Calculated properties

Task: estimate the r²SCAN+rVV10 result for the ligand transfer F* + Sn(CH3)4 → CH3* + SnF(CH3)3, which hands CH3 to a top Hf atom (originally bonded to 6 F) on (100) HfF₄ surface (surface area of 1.52 nm² per cell).
Answer: carbon-hafnium distance in the transition-state geometry, for the bond that forms 2.27 Å, tin-fluorine distance in the transition-state geometry, for the bond that forms 2.65 Å, r(Sn-C) at the TS, bond broken 2.76 Å, r(F-Hf) at the TS, bond broken 1.98 Å and lower bound on the imaginary-mode wavenumber of the transition state 65 1/cm